DFT results

crystal; space group; case; theory; remark; result
cubic Mo; Im-3m, No. 229; C-F pair, with C interstitial and F substituting off-center for Mo,, supercell of 108 sites, d(C–F) = 2.62 Å, no host neighbors in common, CN(C–Mo) = 5, CN(F–Mo) = 4; r2SCAN; -; "change in the relaxation volume on pairing 0.4 Å³; largest displacement of a host atom 0.40 Å; Bader charge of C -1.33 e; shortest C-Mo distance 1.93 Å; Bader charge of F -0.78 e; shortest F-Mo distance 2.16 Å"
isolated Ta adatom on Ni(111) under 1.5% biaxial compressive strain; -; -; RPBE; the same calculation in r2SCAN+rVV10 missed its lab check on metal adatoms; adsorption energy from the free atom (negative if bound) -5.871 eV
Ge(100)-(2×1):H with one H on each dimer atom; -; etch step H(g) → H (on its neighbour Ge), with the surface's Ge-Ge parted (the first reaction of H• near the Ge-Ge back bond of (*Ge)2(*GeH)GeH), 1.28 nm² surface cell; HSE06-D3(BJ)//r2SCAN+rVV10; not checked against measurements; reaction energy (from the separated reactants to the product) -0.94 eV
F/NH-terminated β-Si3N4(0001) (6.0 F/nm², 6.0 NH/nm²); -; ligand transfer F* + GeCl4 → Cl* + GeFCl3, which hands Cl to a top Si atom (originally bonded to 3 N and 1 F), 1.50 nm² surface cell; r2SCAN+rVV10; -; length of the new Cl-Si bond in the product 2.07 Å
(111)-oriented CoSi2 with a bare surface ending in the atomic planes Si, Co, Si; -; Cl atom (bonded to Si and Co of the surface) of reacted WOCl4 (split into Cl2OW (on Co and Si), Cl (on Si) and Cl (on Co and Si)), surface concentration Γ = 0.91 nm⁻²; r2SCAN on r2SCAN+rVV10 geometries; other products may be lower; "Bader charge of Cl (ground state) -0.64 e; Bader charge of Cl (with the core hole, counting its charge) -0.07 e; adsorbate's gain of Bader electrons with the core hole (which overstates the charge transfer) 0.49"
Ir(111), with a quarter layer of O in fcc hollows (2×2); -; "C atom (in C5H4N; bonded to H and 2 C; one of 3 alike) of reacted pyridine (split into C5H4N (on Ir and O) and H (on Ir)), coverage 0.98 per nm²"; PBEsol ΔSCF on r2SCAN+rVV10 geometries; "not checked against measurements; other products may be lower"; core-level C 1s binding-energy shift (relative to C bonded to H and 2 C in gaseous pyridine, a mean over 3 such atoms, after adding the adsorbate-free surface's work function) -1.17 eV
reaction IrF* → Ir* + F* on Al/Ir-terminated IrAl(110) precovered with 15.6 Al per nm²; -; surface cell area 1.02 nm²; r2SCAN+rVV10//rev-vdW-DF2; "the same calculation in rev-vdW-DF2 missed its lab check on clean surfaces' barriers; no saddle, as the path falls straight to the products"; energy of the proposed path's top above the adsorbed reactant 0.24 eV
monoclinic HfO2; -; Tc on Hf's site, charge +2, spin 1/2, about C1 symmetry, nucleus: O with 1 Tc at 1.86 Å and 2 Hf at 2.23 to 2.27 Å, 1.86 Å from the atom with the most spin; r2SCAN on HSE06 geometries; in a test radical the isotropic part was over 25% off the all-electron value; "isotropic ¹⁷O hyperfine coupling a -6.47 MHz; axial ¹⁷O hyperfine coupling b (A∥ = a + 2b) -12.8 MHz"